{"compound": "tetragonal Ag2PdMg", "space_group": "P4/mmm, No. 123", "method": "r²SCAN", "volume [Å3/atom]": 16.4}
{"compound": "tetragonal AlCuSi2P4", "space_group": "I-4, No. 82", "method": "HSE", "volume [Å3/atom]": 18.5}